* rhombohedral PbNb2O6 (R3m): r2SCAN shifted to the HSE06 gap ordinary-ray index of refraction at a wavelength of 589 nm 2.33, refractive index for 589 nm light polarised parallel to the c-axis 2.42 [measured: refractive index 2.485 (changbaiite, at 589 nm, in the basal plane), refractive index 2.476 (changbaiite, at 589 nm, along c)]
* RbLiRe2O8 (C2/m): r2SCAN shifted to the HSE06 gap n_b(589 nm) 1.82, principal index of refraction at λ = 589 nm with vibration direction 4° from c 1.84, refractive index at 589 nm nearly normal to the bc plane 1.85